- pristine (0001) facet of α-phase Al$_2$O$_3$, surface Al atom (bonded to 3 O, and to N of the adsorbate; 0.4 Å above the adsorbate-free surface's top heavy atom) beside intact adsorbed SiH2(NEt2)2, θ = 0.73 nm⁻²: HSE06 ΔSCF on r2SCAN+rVV10 geometries (remark: its lab check passed, but had no case like this; partly dissociated, with a bond stretched by over 18%) core-level Al 2p3/2 binding-energy shift (relative to the substrate's own line) -0.30 eV